DFT results

Compound, Symmetry, Theory, Result
YBiTe3, R3m, DFT (r2SCAN), magnetic moment 0.00 μB per atom
LaAu5, P6/mmm, DFT (r2SCAN), density 14.74 g/cm³; cohesive energy 4.00 eV/atom; states at Fermi level 0.41 per eV per atom
LuCuTe2, P2/m, r2SCAN+rVV10, lowest optical vibration at Γ 43 cm⁻¹; top vibration frequency 190 cm⁻¹
CaPdTl, P-62m, "PET-OMAD, Reuss's bound at 300 K, on a structure that the potential relaxed and DFT didn't", Reuss bulk modulus at 300 K by a learned potential 66.8 GPa
Ba2MgGa3, Cm, DFT (r2SCAN), density 5.08 g/cm³; energy above competing phases 56 meV/atom; cohesive energy 2.80 eV/atom; states at Fermi level 0.55 per eV per atom
rock-salt yttrium monoantimonide, Fm-3m, DFT (r2SCAN), plasma energy in r2SCAN 2.11 eV; resistivity at 300 K of a square wire 8 nm wide in r2SCAN 94.3 μΩ cm; phonon-limited resistivity at 77 K by Ziman's formula in r2SCAN 3.85 μΩ cm; rise of the phonon-limited resistivity with temperature at 300 K in r2SCAN 0.36 % per K; Drude lifetime of the electrons at 300 K in r2SCAN 45.4 fs; ratio of the highest to the lowest resistivity by direction in r2SCAN 1
ThIrAl, P-62m, "phonons alone in PBEsol, at 300 K", mean free path of electrons at 300 K 5.0 nm
KLiSi2O5, P2_1, DFT (r2SCAN), formation energy -2.80 eV per atom